{"compound": "tetragonal ordered InP0.5As0.5", "space_group": "P-4m2, No. 115", "method": "PET-OMat-S (machine-learned potential)", "C44 [GPa]": 37.64, "Poisson's ratio (Hill)": 0.270, "Vickers hardness (empirical model) [GPa]": 4.317, "longitudinal wave speed cL in a polycrystal [km s⁻¹]": 4.274, "transverse elastic wave velocity in the polycrystal [km s⁻¹]": 2.398, "Debye temperature ΘD from the average sound velocity [K]": 261.6}